Ni$_2$Al$_2$Ge (P$\bar{3}$m1) by r2SCAN meta-GGA => volumetric mass density 5.996 g cm⁻³, average distance from each atom to its closest neighbor 2.422 angstrom, cell parameter a 3.979 angstrom, unit cell dimension c 4.927 angstrom, average Ni-site bond length (11 nearest neighbors) 2.539 angstrom